First-principles data

Crystal; Theory; Remark; Activation energy for migration of interstitial H along [001] [eV]; Activation energy for migration of interstitial H along [1-30] [eV]
H diffusion along the Σ5 (310)[001] symmetric tilt grain boundary in fcc Cu; RPBE; the same calculation in r2SCAN missed its lab check; 0.18; 0.21